Computed values

Mg₂Fe₃Al (R3̄m) / DFT (LDA) / formation energy -0.01 eV per atom
SrMg₃Ge₈O₂₀ (Pm) / MACE-MPA-0 (machine-learned potential) / formation energy -2.07 eV per atom